Calculated properties

formula, case, method, remark, result
inward diffusion of N at the Si-terminated C49-TiSi2(021) surface, "axes a < c < b, 1.2 N atoms/nm², from its most stable site up to 2.37 Å deep to that 2.37 to 4.73 Å deep", r²SCAN+rVV10 + harmonic transition-state theory on rescaled rev-vdW-DF2 geometries and vibrations, not checked against measurements; the real surface would probably be partly covered by its own adatoms, common logarithm of the first-order rate constant (s⁻¹) at 200 °C -4.8; common logarithm of the first-order rate constant (s⁻¹) at 300 °C -1.7; common logarithm of the first-order rate constant (s⁻¹) at 400 °C 0.5
SnO2 glass, "reaction Sn-O + NH3 → Sn-NH2 + H-O of one molecule with one Sn-O bond, at one 2.07 Å bond picked as typical, with the attacked Sn bonded to 5 O, and the leaving O to 3 Sn at angles of 113° and 128° to the bond", transition-state theory on r²SCAN+rVV10, "not checked against measurements; a learned potential made the glass; other bonds change too; may be several orders of magnitude too high; the search is unsure in glasses with a metal; includes the molecule's move from another atom, where it may react more easily; the attacked bond doesn't fully break; no tunnelling or back reaction", "common logarithm of the rate constant in s⁻¹ at T = 25 °C, given a molecule neighboring the bond -8.0"
F diffusion into the Si-terminated TaSi2(10-12) surface, "the most weakly bound atom of an adsorbed layer of 4.9 F atoms/nm² (5 per cell), with the others left on the surface, from its most stable site on the surface to that up to 2.15 Å deep", r²SCAN+rVV10 + harmonic transition-state theory on rescaled rev-vdW-DF2 geometries and vibrations, not checked against measurements, common logarithm of the first-order rate constant (s⁻¹) at 200 °C -28.7; common logarithm of the first-order rate constant (s⁻¹) at 300 °C -21.6; common logarithm of the first-order rate constant (s⁻¹) at 400 °C -16.6
outward hopping of N atoms at the Ti5Si3(0001) surface with Si/Ti termination, "the most weakly bound atom of an adsorbed layer of 4.2 N atoms/nm² (2 per cell), with the others left on the surface, from its most stable site up to 2.15 Å deep to that on the surface", RPBE + harmonic transition-state theory on rescaled rev-vdW-DF2 geometries and vibrations, "not checked against measurements; a whole plane shifted sideways, so it may depend on the slab's size; a lower route may have been missed; rough, as the saddle is mainly a motion of other atoms", common logarithm of the first-order rate constant (s⁻¹) at 200 °C -19.3; common logarithm of the first-order rate constant (s⁻¹) at 300 °C -13.7; common logarithm of the first-order rate constant (s⁻¹) at 400 °C -9.7
gas-phase reaction Al(CH3)Br2 → AlBr + CH3Br, -, transition-state theory on r²SCAN-D4//PBE0-D3(BJ) with Lindemann falloff, the same calculation in ωB97M-V missed its lab check on main-group rates; the program warned about an electronic state, base-10 logarithm of the reaction rate constant in s⁻¹ at 300 °C in N2 at 100 Pa -22.8
outward hopping of C atoms at the NiSi(010) surface with Ni/Si termination, "axes b < a < c, 1.7 C atoms/nm², from its most stable site up to 2.15 Å deep to that on the surface", r²SCAN+rVV10 + harmonic transition-state theory on rescaled rev-vdW-DF2 geometries and vibrations, not checked against measurements; a host atom moved far off its site; the saddle leads to a state with a displaced host atom, common logarithm of the first-order rate constant (s⁻¹) at 200 °C 4.8; common logarithm of the first-order rate constant (s⁻¹) at 300 °C 6.2; common logarithm of the first-order rate constant (s⁻¹) at 400 °C 7.2
boron outdiffusion at the molybdenum (111) surface, "1.9 B atoms/nm², from its most stable site 2.15 to 4.3 Å deep to that up to 2.15 Å deep", rev-vdW-DF2 + harmonic transition-state theory, not checked against measurements, common logarithm of the first-order rate constant (s⁻¹) at 200 °C -2.7; common logarithm of the first-order rate constant (s⁻¹) at 300 °C 0.1; common logarithm of the first-order rate constant (s⁻¹) at 400 °C 2.0
outward diffusion of N at the stepped Ru(10-15) surface, "the most weakly bound atom of an adsorbed layer of 9.9 N atoms/nm² (10 per cell), with the others left on the surface, from its most stable site up to 2.15 Å deep to that on the surface", rev-vdW-DF2 + harmonic transition-state theory, "not checked against measurements; rough, as the saddle is mainly a motion of other atoms; the saddle leads to a state with another adatom moved", common logarithm of the first-order rate constant (s⁻¹) at 200 °C -3.1; common logarithm of the first-order rate constant (s⁻¹) at 300 °C -0.3; common logarithm of the first-order rate constant (s⁻¹) at 400 °C 1.7
carbon outdiffusion at the tungsten (100) surface, "1.2 C atoms/nm², from its most stable site up to 2.15 Å deep to that on the surface", r²SCAN+rVV10 + harmonic transition-state theory on rescaled rev-vdW-DF2 geometries and vibrations, the same calculation in rev-vdW-DF2 missed its lab check, common logarithm of the first-order rate constant (s⁻¹) at 200 °C 5.7; common logarithm of the first-order rate constant (s⁻¹) at 300 °C 7.0; common logarithm of the first-order rate constant (s⁻¹) at 400 °C 8.0
Na2Si2O5 glass, "reaction Na-O + NH3 → Na-NH2 + H-O of one molecule with one Na-O bond, at one 2.2 Å bond picked for a low transition state and for a low product, with the attacked Na bonded to 3 O, and the leaving O to 1 Si and 2 Na at angles of 87° and 145° to the bond", transition-state theory on r²SCAN+rVV10, not checked against measurements; a learned potential made the glass; other bonds change too; may be several orders of magnitude too high; the search is unsure in glasses with a metal; no tunnelling or back reaction, "common logarithm of the rate constant in s⁻¹ at T = 25 °C, given a molecule neighboring the bond -2.4"
near-surface B diffusion into the Si-terminated (112) slab of tetragonal WSi2, "1.2 B atoms/nm², from its most stable site up to 2.15 Å deep to that 2.15 to 4.3 Å deep", r²SCAN+rVV10 + harmonic transition-state theory on rescaled rev-vdW-DF2 geometries and vibrations, not checked against measurements; a lower route may have been missed; the saddle leads to a state with a displaced host atom, common logarithm of the first-order rate constant (s⁻¹) at 200 °C -0.2; common logarithm of the first-order rate constant (s⁻¹) at 300 °C 2.1; common logarithm of the first-order rate constant (s⁻¹) at 400 °C 3.8
F out-diffusion at Al-terminated NiAl(100), "1.5 F atoms/nm², from its most stable site up to 2.15 Å deep to that on the surface", RPBE + harmonic transition-state theory on rescaled rev-vdW-DF2 geometries and vibrations, not checked against measurements, common logarithm of the first-order rate constant (s⁻¹) at 200 °C 6.9; common logarithm of the first-order rate constant (s⁻¹) at 300 °C 7.9; common logarithm of the first-order rate constant (s⁻¹) at 400 °C 8.7
O in-diffusion at Ir(211) (stepped surface), "the most weakly bound atom of an adsorbed layer of 15.1 O atoms/nm² (11 per cell), with the others left on the surface, from its most stable site up to 2.15 Å deep to that 2.15 to 4.3 Å deep", BEEF-vdW + harmonic transition-state theory on rescaled rev-vdW-DF2 geometries and vibrations, not checked against measurements, common logarithm of the first-order rate constant (s⁻¹) at 200 °C -25.9; common logarithm of the first-order rate constant (s⁻¹) at 300 °C -19.1; common logarithm of the first-order rate constant (s⁻¹) at 400 °C -14.2
inward diffusion of Cl at the Al/Ru-terminated RuAl(110) surface, "1.3 Cl atoms/nm², from its most stable site on the surface to that 2.15 to 4.3 Å deep", RPBE + harmonic transition-state theory on rescaled rev-vdW-DF2 geometries and vibrations, not checked against measurements; the saddle leads to a state with a displaced host atom, common logarithm of the first-order rate constant (s⁻¹) at 200 °C -60.1; common logarithm of the first-order rate constant (s⁻¹) at 300 °C -47.5; common logarithm of the first-order rate constant (s⁻¹) at 400 °C -38.7
O diffusion into the Si-terminated PtSi(011) surface, "axes b < a < c, 1.3 O atoms/nm², from its most stable site up to 2.37 Å deep to that 2.37 to 4.73 Å deep", rev-vdW-DF2 + harmonic transition-state theory, "not checked against measurements; metastable, as a structure with a displaced host atom lies lower", common logarithm of the first-order rate constant (s⁻¹) at 200 °C 0.3; common logarithm of the first-order rate constant (s⁻¹) at 300 °C 2.5; common logarithm of the first-order rate constant (s⁻¹) at 400 °C 4.1
inward diffusion of S at γ-TiAl(110) terminated by Al, "indices of the four-atom cell, 1.5 S atoms/nm², from its most stable site on the surface to that up to 2.15 Å deep", r²SCAN+rVV10 + harmonic transition-state theory on rescaled rev-vdW-DF2 geometries and vibrations, not checked against measurements; the slab may have a lower magnetic state; the saddle leads to a state with a displaced host atom, common logarithm of the first-order rate constant (s⁻¹) at 200 °C -23.7; common logarithm of the first-order rate constant (s⁻¹) at 300 °C -17.4; common logarithm of the first-order rate constant (s⁻¹) at 400 °C -13.0
outward diffusion of C at the Al-terminated θ-CuAl2(001) surface, "1.4 C atoms/nm², from its most stable site 2.15 to 5 Å deep to that up to 2.15 Å deep", BEEF-vdW + harmonic transition-state theory on rescaled rev-vdW-DF2 geometries and vibrations, not checked against measurements, common logarithm of the first-order rate constant (s⁻¹) at 200 °C 7.5; common logarithm of the first-order rate constant (s⁻¹) at 300 °C 8.5; common logarithm of the first-order rate constant (s⁻¹) at 400 °C 9.1